First-principles data

At the r2SCAN0 level, GeAs4STe6 (space group P-3m1) shows a computed direct band gap of 1.055 eV.